{"formula": "SiCl2 on Si(100)-(2×1) with each dimer atom capped by a single H", "case": "coverage 0.85 per nm², reacted: its Si on 2 Si, inserted into a surface bond, and in the surface 1 Si-Si bond opened", "xc": "rev-vdW-DF2//r2SCAN+rVV10", "remark": "not checked against measurements; other products may be lower", "reactive adsorption energy from the gas (negative if exothermic) [eV]": -0.67}
{"formula": "InEt3 adsorbed on bare wurtzite ZnO(10-10)", "case": "coverage 0.75 per nm², reacted: split into InC4H10 (on O) and C2H5 (on Zn), 1 In-C bond opened", "xc": "r2SCAN+rVV10", "remark": "not checked against measurements; other products may be lower", "reactive adsorption energy from the gas (negative if exothermic) [eV]": -2.53}
{"formula": "NO adsorbed on amorphous SiO2 functionalized with Si-CH3 groups at 4.1 per nm²", "case": "coverage 0.69 per nm², reacted: CH3NO (with CH3 from the surface, on Si)", "xc": "RPBE-D3//r2SCAN+rVV10", "remark": "not checked against measurements; one small patch, and a learned potential made the glass; other products may be lower", "reactive adsorption energy from the gas (negative if exothermic) [eV]": -0.51}
{"formula": "XeF2 adsorbed on 4H-SiC(0001), with one H on each top Si atom", "case": "coverage 1.02 per nm², reacted: split into Xe (unbound), HF (with H from the surface, unbound) and F (on Si), 2 Xe-F bonds opened", "xc": "ωB97M-V//r2SCAN+rVV10", "remark": "not checked against measurements; other products may be lower", "reactive adsorption energy from the gas (negative if exothermic) [eV]": -6.32}
{"formula": "adsorbed SiH3 on bare Mo(110)", "case": "coverage 0.89 per nm², reacted: split into SiH (on Mo) and 2 × H (on Mo), 2 Si-H bonds opened", "xc": "r2SCAN+rVV10", "remark": "this method missed its lab check; other products may be lower", "reactive adsorption energy from the gas (negative if exothermic) [eV]": -4.90}
{"formula": "B2H6(ads) on a-InGaZnO4, OH site density 6.9 /nm²", "case": "coverage 0.86 per nm², reacted: split into B2H5 (on O) and H (on Ga), 1 B-H bond opened", "xc": "HSE06-D3//r2SCAN+rVV10", "remark": "not checked against measurements; one small patch, and a learned potential made the glass; the surface is metastable, as it has a lower form; other products may be lower", "reactive adsorption energy from the gas (negative if exothermic) [eV]": -1.39}
{"formula": "HCl on hydroxyl-covered monoclinic HfO2 (-111) with μ1-OH, bridging OH and H2O densities of 2.3, 2.3 and 2.3 nm⁻², respectively", "case": "coverage 0.76 per nm², reacted: split into Cl (on Hf) and H (on O), 1 Cl-H bond opened", "xc": "r2SCAN+rVV10", "remark": "not checked against measurements; other products may be lower", "reactive adsorption energy from the gas (negative if exothermic) [eV]": -1.73}
{"formula": "InMe3 adsorbed on bare Si0.5Ge0.5(100), with buckled dimers (p(2×2))", "case": "coverage 0.82 per nm², reacted: split into InCH3 (on Ge and Si), CH3 (on Ge) and CH3 (on Si), 2 In-C bonds opened", "xc": "r2SCAN+rVV10", "remark": "this method missed its lab check; one random arrangement of the alloy", "reactive adsorption energy from the gas (negative if exothermic) [eV]": -4.24}
{"formula": "XeF2 on clean α-Al2O3(0001)", "case": "coverage 0.73 per nm², reacted: split into Xe (on Al) and 2 × F (on Al), 2 Xe-F bonds opened", "xc": "RPBE-D3//r2SCAN+rVV10", "remark": "not checked against measurements; other products may be lower", "reactive adsorption energy from the gas (negative if exothermic) [eV]": -4.11}
{"formula": "ethanethiol adsorbed on clean RuAl(110)", "case": "coverage 1.00 per nm², reacted: split into C2H5S (on Ru) and H (on Ru), 1 S-H bond opened", "xc": "rev-vdW-DF2", "remark": "the same calculation in r2SCAN+rVV10 missed its lab check; other products may be lower", "reactive adsorption energy from the gas (negative if exothermic) [eV]": -2.86}
{"formula": "AlMe3 adsorbed on Ge(100)-(2×1), with one SH and one H on each dimer, and every SH on the same side of the row", "case": "coverage 0.78 per nm², reacted: split into AlC2H7S (with SH from the surface, unbound) and CH3 (on Ge), 1 Al-C bond opened", "xc": "RPBE-D3//r2SCAN+rVV10", "remark": "not checked against measurements; counts from the monomer, though the vapour can be largely dimers; other products may be lower", "reactive adsorption energy from the gas (negative if exothermic) [eV]": -0.86}
{"formula": "Ta(NMe2)5 adsorbed on Ir(111), with a quarter layer of O in fcc hollows (2×2)", "case": "coverage 0.98 per nm², reacted: split into TaC10H28N5 (on Ir and O) and 2 × H (on Ir), 3 C-H bonds opened and 1 N-H bond formed", "xc": "rev-vdW-DF2", "remark": "not checked against measurements; other products may be lower", "reactive adsorption energy from the gas (negative if exothermic) [eV]": -2.34}